Computed values

ZrIr2Cu in P4/mmm, neutral C interstitial, 32-atom cell by r²SCAN → displacement d_max of the most displaced host atom 0.145 Å